First-principles data

Q: What does r²SCAN+rVV10 give for PbI<sub>2</sub>(0001) [P6<sub>3</sub>mc] [4H polytype] with a NbN(10-11) [P-6m2] overlayer?
A: The d<sub>min</sub> (film–substrate) is 2.81 Å and the interface dipole Δ is -1.35 eV.

Task: estimate the r²SCAN+rVV10 result for Pd(100) [Fm-3m] with a ZnGa<sub>2</sub>O<sub>4</sub>(100) [Fd-3m] overlayer (remark: this method missed its lab check).
Answer: bulk static dielectric constant of the film material along the film normal 10.5 and bulk electronic dielectric constant of the film material normal to the interface 3.87

Task: estimate the r2SCAN result for ZrIr<sub>2</sub> on a H-terminated diamond(110) substrate.
Answer: areal energy density of the interface 1.45 J/m2

Task: estimate the r²SCAN+rVV10 with HSE06 band edges result for the Ta(110)/single-layer WSSe (S side down) junction (remark: this method failed a lab check: a barrier's change between two contacts, against spectra).
Answer: barrier height Φ<sub>Bn</sub> 0.685 eV and barrier height Φ<sub>Bp</sub> 1.245 eV